First-principles data

Task: estimate the ωB97X-D3(BJ) result for the gas-phase metathesis reaction Cu(C5H7O2)2 + BCl3 ⟶ Cu(C5H7O2)Cl + BCl2OC(CH3)(CHC(CH3)(O)) (acac: acetylacetonate).
Answer: Cu-Cl distance (new bond in the first product) 2.11 Å, Cu-Cl Mayer bond order (new bond in the first product) 1.03, Hirshfeld charge on the Cu in the first product 0.61 e, B-O distance (new bond in the second product) 1.50 Å, B-O Mayer bond order (new bond in the second product) 1.82 and Hirshfeld charge on the B in the second product 0.14 e